## AlCa$_{2}$Zn$_{7}$ (P$\bar{4}$m2, #115)
r2SCAN results
unscreened free-electron (Drude) plasma energy: 6.56 eV
lowest of the three principal unscreened plasma energies: 5.74 eV
lowest bulk plasmon energy: 12.26 eV
localised surface plasmon Q factor (−ε$_{1}$/ε$_{2}$) for 633 nm light: 0.89
solar absorptance of an opaque sample: 27 %
VLT (10 nm film): 30 %

## CuPtTa (P$\bar{6}$m2, #187)
r2SCAN results
unscreened free-electron (Drude) plasma energy: 6.12 eV
lowest of the three principal unscreened plasma energies: 5.46 eV
lowest bulk plasmon energy: 14.17 eV
solar absorptance of an opaque sample: 42 %
VLT (10 nm film): 20 %
spectral width of the hyperbolic regime: 0.00 eV

## Ag$_{3}$S$_{6}$SnY$_{2}$ (C2/m, #12)
r2SCAN results
unscreened free-electron (Drude) plasma energy: 1.93 eV
lowest of the three principal unscreened plasma energies: 1.23 eV
lowest bulk plasmon energy: 0.65 eV
threshold photon energy ħω_ib for interband absorption: 0.81 eV
transparency window width above the plasmon energy: 0.16 eV
solar absorptance of an opaque sample: 73 %

## Pd$_{5}$SeTl (P4/mmm, #123)
r2SCAN results
unscreened free-electron (Drude) plasma energy: 3.42 eV
lowest of the three principal unscreened plasma energies: 3.33 eV
localised surface plasmon Q factor (−ε$_{1}$/ε$_{2}$) for 633 nm light: 0.28
solar absorptance of an opaque sample: 40 %
VLT (10 nm film): 23 %
spectral width of the hyperbolic regime: 0.00 eV

## CrPtZr$_{2}$ (P4/mmm, #123)
r2SCAN results
unscreened free-electron (Drude) plasma energy: 4.52 eV
lowest of the three principal unscreened plasma energies: 3.86 eV
lowest bulk plasmon energy: 11.29 eV
solar absorptance of an opaque sample: 41 %
VLT (10 nm film): 18 %
spectral width of the hyperbolic regime: 0.00 eV

## Cd$_{2}$Sm (P6/mmm, #191)
r2SCAN results
unscreened free-electron (Drude) plasma energy: 4.79 eV
lowest of the three principal unscreened plasma energies: 4.16 eV
lowest bulk plasmon energy: 7.23 eV
localised surface plasmon Q factor (−ε$_{1}$/ε$_{2}$) for 633 nm light: 0.52
solar absorptance of an opaque sample: 43 %
VLT (10 nm film): 41 %

## GaIn$_{2}$LaPd$_{4}$ (R$\bar{3}$m, #166)
r2SCAN results
unscreened free-electron (Drude) plasma energy: 5.22 eV
lowest of the three principal unscreened plasma energies: 3.65 eV
lowest bulk plasmon energy: 11.66 eV
localised surface plasmon Q factor (−ε$_{1}$/ε$_{2}$) for 633 nm light: 1.0
solar absorptance of an opaque sample: 34 %
VLT (10 nm film): 47 %

## rocksalt AsSn
r2SCAN results
unscreened free-electron (Drude) plasma energy: 8.79 eV
lowest bulk plasmon energy: 16.07 eV
threshold photon energy ħω_ib for interband absorption: 1.07 eV
localised surface plasmon Q factor (−ε$_{1}$/ε$_{2}$) for 633 nm light: 0.36
solar absorptance of an opaque sample: 25 %
VLT (10 nm film): 9 %

## C$_{4}$N$_{3}$Ti$_{8}$ (C2/m, #12)
r2SCAN results
unscreened free-electron (Drude) plasma energy: 3.58 eV
lowest of the three principal unscreened plasma energies: 3.40 eV
lowest bulk plasmon energy: 12.30 eV
solar absorptance of an opaque sample: 48 %
VLT (10 nm film): 34 %
spectral width of the hyperbolic regime: 0.00 eV

## AlCu$_{2}$ (Cmcm, #63)
r2SCAN results
unscreened free-electron (Drude) plasma energy: 7.81 eV
lowest of the three principal unscreened plasma energies: 7.23 eV
lowest bulk plasmon energy: 15.83 eV
localised surface plasmon Q factor (−ε$_{1}$/ε$_{2}$) for 633 nm light: 0.98
solar absorptance of an opaque sample: 28 %
VLT (10 nm film): 41 %

## GeLaRh$_{2}$ (Cmcm, #63)
r2SCAN results
unscreened free-electron (Drude) plasma energy: 3.06 eV
lowest of the three principal unscreened plasma energies: 2.44 eV
lowest bulk plasmon energy: 12.87 eV
solar absorptance of an opaque sample: 45 %
VLT (10 nm film): 22 %
spectral width of the hyperbolic regime: 0.00 eV

## Ca2Ni4GaGe3 (P-4m2)
r2SCAN results
unscreened free-electron (Drude) plasma energy: 4.79 eV
lowest of the three principal unscreened plasma energies: 3.94 eV
lowest bulk plasmon energy: 15.46 eV
localised surface plasmon Q factor (−ε$_{1}$/ε$_{2}$) for 633 nm light: 0.60
solar absorptance of an opaque sample: 35 %
VLT (10 nm film): 37 %